Q: What does r2SCAN+rVV10 give for amorphous Si91Al9 oxynitride with 73% N (remark: a learned potential made the glass; this method failed its lab check; its conductivities tend to be low)?
A: The Allen–Feldman thermal conductivity κAF at 300 K is 1.35 W/mK and the thermal diffusivity at 300 K is 0.653 mm²/s.

Q: What does r2SCAN+rVV10 give for amorphous Zn53In47 oxide (remark: a learned potential made the glass)?
A: The ρ is 6.319 g/cm³, the Young's modulus is 103.258 GPa, the mean coordination of the cations is 4.826, the average bond distance is 2.079 angstrom and the formation energy E_f is -1.660 eV/atom.

Task: estimate the r2SCAN with HSE06's shift result for a-Ta-Hf-Si-O (cation ratio Ta:Hf:Si = 43:36:21) (remark: a learned potential made the glass).
Answer: calculated Tauc gap 4.905 eV and refractive index at a wavelength of 633 nm 1.960

Task: estimate the r2SCAN+rVV10 result for a-Zr-La-Hf-Nb-O (cation ratio Zr:La:Hf:Nb = 38:29:19:14) (remark: a learned potential made the glass).
Answer: harmonic lattice specific heat CV at 100 K 0.158 kJ/(kg K), harmonic lattice specific heat CV at 150 K 0.237 kJ/(kg K), harmonic lattice specific heat CV at 200 K 0.297 kJ/(kg K), harmonic lattice specific heat CV at 250 K 0.340 kJ/(kg K), harmonic lattice specific heat CV at 300 K 0.371 kJ/(kg K) and harmonic lattice specific heat CV at 400 K 0.410 kJ/(kg K)